{"compound": "Ti3Pd3SiGe2", "space_group": "P-62m", "method": "LDA", "mean density of states in a window of roughly ±0.4 eV centred on EF [states/eV per atom]": 0.671}
{"compound": "ScGe", "space_group": "C2/c", "system": "As substituting for Ge, 1 in 14", "method": "GGA-PBEsol", "substitutional energy [eV]": -0.41}
{"compound": "Ga5AlP5Sb", "space_group": "Pmm2", "system": "Te substituting for P (site 2 of 5), 1 in 20", "method": "r²SCAN", "cell length a [Å]": 3.961, "lattice constant b [Å]": 3.979, "c [Å]": 16.69, "average distance from the impurity site to the 4 nearest atoms [Å]": 2.678, "ΔV/V (per-atom volumes) [%]": 1.462}
{"compound": "ZrTi4Se10", "space_group": "P-3m1", "system": "neutral Se interstitial, 45-atom cell, from the pure elements", "method": "r²SCAN+D3(BJ)", "defect formation energy [eV]": 1.75}
{"compound": "Na3BaSr2AsSb2", "space_group": "Amm2", "method": "PET-MAD-S 1.6 (machine-learned potential)", "Voigt–Reuss–Hill shear modulus [GPa]": 22.31, "Young's modulus E in the Hill approximation [GPa]": 53.75, "frequency of the highest optical mode at Γ in the computed cell [1/cm]": 195.2, "mixing enthalpy with respect to P-62m Na3Ba3AsSb2 and P-62m Na3Sr3AsSb2 [meV atom⁻¹]": 1.436, "Poisson's ratio (Hill)": 0.204, "longitudinal sound velocity vl (polycrystalline) [km s⁻¹]": 3.825}
{"compound": "Ca2MoO5", "space_group": "C2", "system": "(100) face, 12.9 Å film", "method": "GGA-PBEsol", "specific surface energy [J/m2]": 0.99}
{"compound": "In3PSb2", "space_group": "Cm", "method": "GGA-PBEsol", "remark": "without LO-TO splitting", "highest optical phonon frequency at Γ [1/cm]": 291}
{"compound": "Fe5CoPd2Pt2", "space_group": "Pmm2", "method": "HSE", "magnetic moment [μB per atom]": 1.98}